Q: What does PBE+rVV10L+U give for triclinic ordered Mo₀.₅W₀.₅O₃ in P1̄?
A: The ΔE_mix vs. P21/c WO₃ and P21/c MoO₃ is 4.938 meV atom⁻¹.